- Cu5PdY6 (Cmmm, no. 65): DFT (r2SCAN) density of states within about 0.4 eV of the Fermi level 0.619 states/eV per atom
- Au2In (Cmc2_1, no. 36), Cd substituting for In, on 1 of 12 sublattice sites: DFT-PBEsol (remark: doubtful) substitution energy 0.14 eV
- titanium trisulfide (TiS3) (P2_1/m, no. 11), Ir substituting for S (site 2 of 3), on 1 of 24 sublattice sites: DFT (LDA) (remark: doubtful: the moment doesn't fit the electron count, so bands are partly filled on this k-mesh) net spin moment of the cell 0.621 μB, largest spin moment on one atom 0.252 μB
- ZrCuGa (F-43m), Ti substituting for Zr, 1 in 8: r2SCAN+SOC (remark: doubtful: it includes the strain energy of another functional's geometry) substitution energy 0.62 eV
- CoNi (Pnma, no. 62), (100)-oriented surface, 8.5 Å thin film: r2SCAN+rVV10 work function 4.84 eV
- Zr5Se4 (I4/m): PET-MAD-S 1.6 (machine-learned potential) volume 22.4 Å³/atom
- Al3In2N5 (C2, no. 5): N12 theoretical smallest direct gap 1.873 eV
- Pb6S4SeTe (Cm), neutral S vacancy (site 2 of 4), 36-atom cell, from the pure elements: DFT (LDA) (remark: doubtful: it includes the strain energy of another functional's geometry) formation energy 2.30 eV
- IrSi7Y4 (Cmmm, no. 65), two solute atoms near each other: optB88-vdW density of states within about 0.4 eV of the Fermi level 0.433 states/eV per atom
- Mg2HgZnS4 (P3m1): SG4 hole mass (harmonic mean over directions) 0.426 m_e
- CuH3NCl (I213), neutral Cu vacancy, 48-atom cell, from the pure elements: hybrid DFT (HSE06) (remark: doubtful: it includes the strain energy of another functional's geometry) formation energy 2.22 eV
- BiCuZn (F-43m, no. 216): DFT (LDA) (remark: doubtful: it includes the strain energy of another functional's geometry) formation energy 0.14 eV/atom
- AgCaGe2 (P2_1/m, no. 11): DFT (r2SCAN) shortest distance between two atoms 2.445 Å
- Zr8C4N (R-3m): r2SCAN+SOC (remark: doubtful: the average over energy may be far from the value at the Fermi level itself, and can even change the other way) density of states within about 0.4 eV of the Fermi level 0.363 states/eV per atom
- Al4AsGa4PSb6 (Cm, no. 8): DFT (r2SCAN) mean distance from As to its 4 nearest neighbours 2.556 Å, mean distance from P to its 4 nearest neighbours 2.485 Å
- C40 vanadium disilicide, (11-20)-oriented surface, 9.8 Å thin film: DFT (r2SCAN) surface energy 2.32 J/m2
- Ni7Pd3 (C2/m, no. 12), (100)-oriented surface, 12.7 Å thin film: hybrid DFT (HSE06) (remark: doubtful: it includes the strain energy of another functional's geometry) surface energy 1.29 J/m2
- CoOs3V4 (Im-3m, no. 229): DFT (r2SCAN) (remark: doubtful) bulk modulus 275 GPa
- Ga3GeMn8 (Amm2, no. 38): SevenNet-l3i5 (machine-learned potential) transverse speed of sound in a polycrystal 2.558 km/s, elastic Debye temperature 363.2 K
- HgISbTe (Cm, no. 8): hybrid DFT (HSE06) theoretical widest gap near the Fermi level 1.271 eV, theoretical gap between filled and empty levels 1.271 eV
- TiMnSb (Pnma): DFT-PBEsol magnetic moment 0.67 μB/atom
- GeSi3Sn6 (P1, no. 1), neutral Si vacancy defect (next to 1 Ge and 3 Si), periodic cell with 30 atoms: DFT (LDA) (remark: doubtful: a label or description may not fit the structure that was computed) density of states within about 0.4 eV of the Fermi level 0.265 states/eV per atom
- K2OsBr6 (C2/m), (001) surface, 11.9 Å film: DFT (r2SCAN) ionization potential 5.28 eV
- CoNi5Pd2 (Immm, no. 71), (001)-oriented surface, 22.5 Å thin film: BEEF-vdW density of states within about 0.2 eV of the Fermi level 1.299 states/eV per atom, spin polarisation near the Fermi level -74.16 %, largest spin moment on one atom 1.780 μB
- MoPt3Cu2 (P4/mmm), (110) surface, 11.7 Å film: HISS (remark: doubtful: it includes the strain energy of another functional's geometry) surface energy 2.32 J/m2
- C4Ta3Zr (I4/mmm, no. 139), neutral Ta vacancy defect (site 1 of 2), 40 atoms per supercell, pure elements as reference: hybrid DFT (HSE06) (remark: doubtful: it includes the strain energy of another functional's geometry) formation energy 5.27 eV
- Al4As2GaInP4 (Cm, no. 8): MVS hole mass (harmonic mean over directions) 0.354 m_e
- Al6CuNi3 (P3m1, no. 156): mBEEF (remark: doubtful: it includes the strain energy of another functional's geometry) formation energy -0.61 eV/atom
- As2HfNi4P2TiZr (Pm, no. 6): DFT (r2SCAN) density 7.882 g/cm³, mean distance to the nearest neighbour 2.390 Å, lattice constant a 6.173 Å, lattice constant b 3.693 Å, lattice constant c 7.064 Å, β of the conventional cell 90.85 °
- PoS3Sr4 (Pm-3m, no. 221): hybrid DFT (HSE06) hole mass (harmonic mean over directions) 0.389 m_e, shear modulus (Hill average) 28.65 GPa, Young's modulus (Hill average) 70.43 GPa, highest zone-centre vibration of the computed cell 187.4 cm⁻¹, energy of mixing from SrPo and SrS in the Fm-3m structure 126.8 meV/atom, Poisson's ratio (Hill average) 0.229
- Ag2CrBr6 (R-3), sheet, 1 layer: rev-vdW-DF2 density of states within about 0.2 eV of the Fermi level 0.942 states/eV per atom, spin polarisation near the Fermi level 36.47 %, largest spin moment on one atom 2.843 μB
- CoMoRu10 (R-3, no. 148), Ir substituting for Co, on 1 of 4 sublattice sites: DFT (r2SCAN) lattice constant a 4.660 Å, lattice constant c 25.90 Å, mean distance from the doped site to its 12 nearest neighbours 2.691 Å, change in volume per atom 0.583 %